First-principles data

Sn6SSe3Te2 [Pm] by PBEsol -> mean distance from the Sn site to its 6 nearest neighbours 3.017 Å